Computed values

* In₃AgSb₂Te₂ (P4̄m2, No. 115), Fe at an interstitial site (Feᵢ): the study of a defect (r2SCAN+rVV10, against HSE06's band edges) defect formation energy for a midgap Fermi level, minimized over the allowed atomic chemical potentials 1.68 eV, formation energy of the interstitial with the Fermi level at midgap, referenced to the pure element 1.68 eV
* moissanite-6H (silicon carbide), Ga substitutional on Si (Ga(Si)): the study of a defect (r2SCAN, against HSE06's band edges) defect formation energy for a midgap Fermi level, minimized over the allowed atomic chemical potentials 1.31 eV
* In₃Hg₂Ag₃Te₈ (P4̄, No. 81), Cu at an interstitial site (Cuᵢ): the study of a defect (r2SCAN+rVV10, against HSE06's band edges) defect formation energy for a midgap Fermi level, minimized over the allowed atomic chemical potentials 0.74 eV, formation energy of the interstitial with the Fermi level at midgap, referenced to the pure element 0.72 eV
* Y₄C₇ (P2₁/c, No. 14), Fe at an interstitial site (Feᵢ): the study of a defect (r2SCAN, against HSE06's band edges) defect formation energy for a midgap Fermi level, minimized over the allowed atomic chemical potentials 2.28 eV, formation energy of the interstitial with the Fermi level at midgap, referenced to the pure element 2.28 eV
* Mg2SnGeP4 (I-4), Cr on Ge's site: the study of a defect (r2SCAN, against HSE06's band edges) defect formation energy for a midgap Fermi level, minimized over the allowed atomic chemical potentials 1.58 eV, defect formation energy at mid-gap on the lowest-energy site under the most favorable growth conditions 1.58 eV
* ordered Ga₀.₂₅Al₁.₇₅O₃ (R3̄, No. 148), Mn at an interstitial site (Mnᵢ): the study of a defect (r2SCAN, against HSE06's band edges) defect formation energy for a midgap Fermi level, minimized over the allowed atomic chemical potentials 5.26 eV, formation energy of the interstitial with the Fermi level at midgap, referenced to the pure element 4.54 eV
* AlMg₂AgTe₄ (I4̄2m, No. 121), Zn substitutional on Al (Zn(Al)): the study of a defect (r2SCAN+rVV10, against HSE06's band edges) defect formation energy for a midgap Fermi level, minimized over the allowed atomic chemical potentials 0.11 eV
* monoclinic germanium phosphide, C at an interstitial site (Cᵢ): the study of a defect (r2SCAN+rVV10, against HSE06's band edges) defect formation energy for a midgap Fermi level, minimized over the allowed atomic chemical potentials 3.11 eV, formation energy of the interstitial with the Fermi level at midgap, referenced to the pure element 3.11 eV
* BeZn₃S₄ (R3m, No. 160), F at an interstitial site (Fᵢ): the study of a defect (r2SCAN, against HSE06's band edges, with one trapped carrier's self-interaction removed) defect formation energy for a midgap Fermi level, minimized over the allowed atomic chemical potentials 1.09 eV, formation energy of the interstitial with the Fermi level at midgap, referenced to the pure element -2.94 eV
* Ba3ScBi3 (Cmce), Na on Ba's site: the study of a defect (r2SCAN+rVV10, against HSE06's band edges, with one trapped carrier's self-interaction removed) defect formation energy for a midgap Fermi level, minimized over the allowed atomic chemical potentials 0.76 eV, defect formation energy at mid-gap on the lowest-energy site under the most favorable growth conditions 0.76 eV
* InP (indium phosphide), F at an interstitial site (Fᵢ): the study of a defect (r2SCAN, against HSE06's band edges) defect formation energy for a midgap Fermi level, minimized over the allowed atomic chemical potentials 1.00 eV, formation energy of the interstitial with the Fermi level at midgap, referenced to the pure element -2.48 eV
* Ag2CdSiSe3S (Cm), interstitial Zn: the study of a defect (r2SCAN+rVV10, against HSE06's band edges) defect formation energy for a midgap Fermi level, minimized over the allowed atomic chemical potentials 2.00 eV, formation energy of the interstitial with the Fermi level at midgap, referenced to the pure element 0.83 eV
* PtS₂ (platinum disulfide) (P3̄m1, No. 164), H at an interstitial site (Hᵢ): the study of a defect (r2SCAN+rVV10, against HSE06's band edges) defect formation energy for a midgap Fermi level, minimized over the allowed atomic chemical potentials 1.45 eV
* tetragonal perovskite strontium hafnate, Cs substitutional on Sr (Cs(Sr)): the study of a defect (r2SCAN, against HSE06's band edges, with one trapped carrier's self-interaction removed) defect formation energy for a midgap Fermi level, minimized over the allowed atomic chemical potentials -0.25 eV
* ordered Mg₀.₅Cd₀.₅S (P4̄m2, No. 115), Li substitutional on Mg (Li(Mg)): the study of a defect (r2SCAN, against HSE06's band edges, with one trapped carrier's self-interaction removed) defect formation energy for a midgap Fermi level, minimized over the allowed atomic chemical potentials 0.37 eV
* ordered AgAlSe₀.₅S₁.₅ (C2, No. 5), Cu substitutional on Al (Cu(Al)): the study of a defect (r2SCAN, against HSE06's band edges) defect formation energy for a midgap Fermi level, minimized over the allowed atomic chemical potentials 1.02 eV
* LiScSe2 (R-3m), interstitial H: the study of a defect (r2SCAN, against HSE06's band edges) defect formation energy for a midgap Fermi level, minimized over the allowed atomic chemical potentials 1.85 eV
* wurtzite cadmium telluride (P6₃mc, No. 186), Si substitutional on Te (Si(Te)): the study of a defect (r2SCAN+rVV10, against HSE06's band edges) defect formation energy for a midgap Fermi level, minimized over the allowed atomic chemical potentials 2.41 eV
* Al₄BaO₇ (Pnma, No. 62), Mg at an interstitial site (Mgᵢ): the study of a defect (r2SCAN, against HSE06's band edges) defect formation energy for a midgap Fermi level, minimized over the allowed atomic chemical potentials -1.20 eV, formation energy of the interstitial with the Fermi level at midgap, referenced to the pure element -1.86 eV
* CuC₂N₃ (copper(I) dicyanamide) (Cmcm, No. 63), H at an interstitial site (Hᵢ): the study of a defect (r2SCAN+rVV10, against HSE06's band edges) defect formation energy for a midgap Fermi level, minimized over the allowed atomic chemical potentials 1.20 eV
* Be2GeSiN4 (I-4), Pd on Ge's site: the study of a defect (r2SCAN, against HSE06's band edges) defect formation energy for a midgap Fermi level, minimized over the allowed atomic chemical potentials 6.65 eV
* ordered Mg₀.₅Zn₀.₅Se (Pmn2₁, No. 31), As substitutional on Se (As(Se)): the study of a defect (r2SCAN+rVV10, against HSE06's band edges) defect formation energy for a midgap Fermi level, minimized over the allowed atomic chemical potentials 0.76 eV, defect formation energy at mid-gap on the lowest-energy site under the most favorable growth conditions 0.76 eV
* Bi2O2(SO4) (C2/c), interstitial Li: the study of a defect (r2SCAN, against HSE06's band edges) defect formation energy for a midgap Fermi level, minimized over the allowed atomic chemical potentials 1.17 eV, formation energy of the interstitial with the Fermi level at midgap, referenced to the pure element -1.56 eV
* SnGe₂O₆ (C2/c, No. 15), Cl at an interstitial site (Clᵢ): the study of a defect (r2SCAN, against HSE06's band edges) defect formation energy for a midgap Fermi level, minimized over the allowed atomic chemical potentials 3.20 eV, formation energy of the interstitial with the Fermi level at midgap, referenced to the pure element 2.00 eV